Simulation summary

r²SCAN gives SrPbGeO₄ (1 2 0) (P2₁2₁2₁) a γ_surf of 0.7 J m⁻².